{"formula": "Pt2Al9", "sg": "P21/c", "case": "+1.5% biaxial strain in the (001) plane", "xc": "GGA-PBE", "density of electronic states g(E) within roughly 0.4 eV on either side of the Fermi level [states/eV per atom]": 0.283}